1. NbI$_{5}$ (#2), 6 GPa: r2SCAN+D3(BJ) longest distance from Nb to its first shell of neighbours 2.856 Å, change in volume -19.61 %